Simulation summary

crystal	symmetry	functional	remark	energy of formation [eV per atom]
MgSiAs2	Pna21	DFT (PBE)	doubtful: it includes the strain energy of another functional's geometry	-0.31